DFT results

We ran r²SCAN+rVV10 on HfF4 adsorbed on Ru(0001), with a full layer of H in fcc hollows (coverage 0.99 per nm², intact) and found that its shortest nonbonded distance from adsorbate Hf to surface H is 2.77 Å and its largest change in Hf-F bond length on adsorption is 0.009 Å. When Hf(NEt2)4 adsorbed on amorphous SiO2 with 2.1 OSiMe3 and 2.1 OH per nm² (molecularly adsorbed at 0.69 per nm²) is calculated with r²SCAN+rVV10 (remark: one small patch, and a learned potential made the glass; the surface is metastable, as it has a lower form), the shortest nonbonded distance from adsorbate Hf to surface H is 3.47 Å. When HfCp2Me2 adsorbed on Si0.5Ge0.5(100)-(2×1), with one H on each dimer atom (molecularly adsorbed at 0.82 per nm²) is calculated with r²SCAN+rVV10 (remark: one random arrangement of the alloy), the shortest nonbonded distance from adsorbate Hf to surface H is 3.25 Å and the largest change in Hf-C bond length on adsorption is 0.032 Å.